Formula & Space group & System & Method & Remark & Result \\
\hline
Hf2ZrN & Pnna & (100) surface, 11.1 Å film & HSE06 & - & calculated energy gap 0.00 eV \\
La₆GeSe₅ & C2/m & - & SCAN+rVV10 & - & electronic DOS in a window of about ±0.4 eV centered on the Fermi energy 0.477 states/eV per atom \\
digallium pentatelluride & I4/m & copper substitutional on tellurium (Cu_Te) (4-fold site), 1 of 20 replaced & r²SCAN+rVV10 & - & substitution energy E_sub 0.83 eV \\
Cs₂In₂As₂O(010) surface & C2/m & 10.8-Å-thick slab & r²SCAN & - & electron affinity χ 2.78 eV \\
gamma′-trinickel aluminide & - & iron substitutional on aluminum (Fe_Al), Fe doping level: 25% & PBEsol+SOC & - & electronic DOS in a window of about ±0.4 eV centered on the Fermi energy 0.895 states/eV per atom; cell spin magnetic moment 7.005 μ_B; largest on-site spin moment 2.870 μ_B; largest magnitude of the atomic orbital moment μ_L 0.048 μ_B \\
Rh₂MoO₆(001) surface & P4₂/mnm & 4.5-Å-thick slab & r²SCAN & - & ⟨d_NN⟩ 1.895 Å; film thickness measured between the outermost atomic centers 2.859 Å; minimum distance between any two atoms 1.886 Å \\
Zr2TiVTe8 & C2/m & - & r²SCAN+D3(BJ) & - & electronic DOS in a window of about ±0.4 eV centered on the Fermi energy 0.395 states/eV per atom; DOS spin polarization near E_F 37.74 %; largest on-site spin moment 1.782 μ_B \\
PdNi2RhO6 & R3 & - & PBEsol & doubtful: the cell isn't fully relaxed & magnetic moment 0.29 μB/atom \\